Calculated properties

Calculations on the (001) face of triclinic Cd₂P₂O₇ (space group P-1) with band alignment (HSE06, as a correction to r²SCAN+rVV10) yield a minimum band offset relative to InP (HSE06) of 0.13 eV, a HSE06 valence band offset (hole barrier) from InP at the most stable surface of 3.27 eV and a HSE06 conduction band offset relative to InP for the most stable surface of 0.13 eV. With band alignment (HSE06, as a correction to r²SCAN+rVV10), we obtain for the (10-11) face of rhombohedral VCu₃Te₃Se (space group R3m) a minimum band offset relative to InP (HSE06) of -1.08 eV, a HSE06 valence band offset (hole barrier) from InP at the most stable surface of -1.08 eV and a HSE06 conduction band offset relative to InP for the most stable surface of 0.72 eV. With band alignment (HSE06, as a correction to r²SCAN+rVV10), we obtain for the (11-1) surface of Sr2DyRuO6 (space group C2/m) (remark: from the mean of two faces 1.0 eV apart) a minimum band offset relative to InP (HSE06) of -0.41 eV. With band alignment (HSE06, as a correction to r²SCAN+rVV10), we obtain for the (101) face of orthorhombic CdBiS₂Cl (space group Pnma) a minimum band offset relative to InP (HSE06) of 0.11 eV, a HSE06 valence band offset (hole barrier) from InP at the most stable surface of 1.29 eV and a HSE06 conduction band offset relative to InP for the most stable surface of 0.11 eV.